Simulation summary

At the r²SCAN level, ZnLiRbS2 (No. 119) shows an electron effective mass of 0.28 m_0. According to r²SCAN, VNbO5 (No. 11) has an electron effective mass of 2.10 m_0. At the HSE level, In2ZnSe4 (No. 111) shows an electron effective mass of 0.15 m_0. According to SCAN+rVV10, CrAsTe (Pca21) (remark: doubtful) has an electron effective mass of 1.46 m_0.